Computed values

compound & case & theory & remark & result \\
\hline
2×1-reconstructed Ge(100) slab with both atoms of every dimer singly Cl-terminated & surface Ge atom (bonded to Cl and 3 Ge; 2.0 Å below the surface's top heavy atom; one of 8 alike) & r²SCAN ΔSCF on r²SCAN+rVV10 geometries & a 3p hole stands in for the 3d one & Ge 3d5/2 ionization potential (IP, relative to vacuum, aligned to one experimental line) 35.76 eV; Ge 3d5/2 CLS relative to the substrate component 0.52 eV; initial-state contribution to the Ge 3d5/2 core-level shift relative to the substrate peak 0.31 eV; screening component of the substrate-referenced germanium 3d5/2 binding-energy shift 0.21 eV \\
Si$_{0.5}$Ge$_{0.5}$(100) passivated with OH on the Si end and H on the Ge end of every dimer, switching sides from one dimer to the next in the row & surface Ge atom (bonded to H and 2 Ge, and to In of the adsorbate; 1.3 Å below the adsorbate-free surface's top heavy atom) beside reacted InMe3 (split into C2H6In (on Ge and O) and CH3 (on Si)), adsorbed at a surface density of 0.82 × 10¹⁴ per cm² & HSE06 ΔSCF on r²SCAN+rVV10 geometries & its lab check passed, but had no case like this; one random arrangement of the alloy; a 3p hole stands in for the 3d one; other products may be lower & E$_{B}$(Ge 3d5/2) (adsorbate-free surface E$_{vac}$ = 0, calibrated to one experimental line) 33.44 eV; Ge 3d5/2 CLS relative to the substrate component 0.02 eV \\